{"compound": "tetragonal TiTa2", "space_group": "P42/mnm, no. 136", "method": "r²SCAN", "ρ [g/cm³]": 12.80, "decomposition energy ΔEd (compound minus competing phases) [meV per atom]": 49, "cohesive energy [eV per atom]": 6.82, "density of states at the Fermi level [per eV per atom]": 1.06}
{"compound": "LiInTe", "space_group": "R-3m", "method": "r2SCAN+rVV10", "ρ [g/cm³]": 5.05, "cohesive energy [eV per atom]": 2.94}
{"compound": "CsSc4Ir12Zn2Sn2", "space_group": "I4/mmm", "method": "r²SCAN", "ρ [g/cm³]": 13.00, "decomposition energy ΔEd (compound minus competing phases) [meV per atom]": 98, "cohesive energy [eV per atom]": 5.84, "density of states at the Fermi level [per eV per atom]": 0.58}
{"compound": "Ba2AgWO6", "space_group": "I4/m", "method": "r2SCAN+U", "ρ [g/cm³]": 7.54, "decomposition energy ΔEd (compound minus competing phases) [meV per atom]": 43, "density of states at the Fermi level [per eV per atom]": 0.11}
{"compound": "YHfSb", "space_group": "P4/nmm", "method": "r²SCAN", "ρ [g/cm³]": 8.61, "cohesive energy [eV per atom]": 5.19, "density of states at the Fermi level [per eV per atom]": 0.789}
{"compound": "LaNi3", "space_group": "R-3m", "method": "r2SCAN+rVV10", "ρ [g/cm³]": 8.83, "decomposition energy ΔEd (compound minus competing phases) [meV per atom]": 4, "cohesive energy [eV per atom]": 5.00, "density of states at the Fermi level [per eV per atom]": 0.96}
{"compound": "tetragonal LuRh2B2", "space_group": "I4/mmm, no. 139", "method": "r²SCAN", "ρ [g/cm³]": 10.59, "decomposition energy ΔEd (compound minus competing phases) [meV per atom]": 55, "cohesive energy [eV per atom]": 6.26, "density of states at the Fermi level [per eV per atom]": 0.31}
{"compound": "hexagonal InRe3N6", "space_group": "P6322, no. 182", "method": "r²SCAN", "ρ [g/cm³]": 10.62}
{"compound": "trigonal Hf4Zr2PbSnB10", "space_group": "P3m1, no. 156", "method": "r²SCAN", "ρ [g/cm³]": 9.97, "decomposition energy ΔEd (compound minus competing phases) [meV per atom]": 54, "cohesive energy [eV per atom]": 6.73, "density of states at the Fermi level [per eV per atom]": 0.12}
{"compound": "monoclinic La2Ti3O9", "space_group": "P2/m, no. 10", "method": "r²SCAN", "ρ [g/cm³]": 5.36, "decomposition energy ΔEd (compound minus competing phases) [meV per atom]": 22, "cohesive energy [eV per atom]": 6.95}
{"compound": "tetragonal In2BiP", "space_group": "I-42d, no. 122", "method": "r2SCAN+rVV10", "ρ [g/cm³]": 6.29, "decomposition energy ΔEd (compound minus competing phases) [meV per atom]": 37, "cohesive energy [eV per atom]": 3.00, "density of states at the Fermi level [per eV per atom]": 0.00}
{"compound": "trigonal YTi27V26C54", "space_group": "P-3m1, no. 164", "method": "r²SCAN", "ρ [g/cm³]": 5.38, "decomposition energy ΔEd (compound minus competing phases) [meV per atom]": 52, "cohesive energy [eV per atom]": 6.87, "density of states at the Fermi level [per eV per atom]": 0.36}